1. D022 TaGa3: r2SCAN density of states within about 0.2 eV of the Fermi energy 0.152 states/eV per atom